Calculated properties

Within LAK, interstitial H in a stack of monoclinic HfO2(010) between TiN(001) electrodes (10.4 Å from the electrode's outer plane at interface 2, in the monoclinic HfO2, 9.4×10¹³ per cm²) (remark: one site in one model) is found to have an equilibrium defect charge state at the electrode's Fermi level of -1 e, a Bader electrons gained by the electrode from the defect of -0.47 and a hydrogen Bader charge of -0.56 e.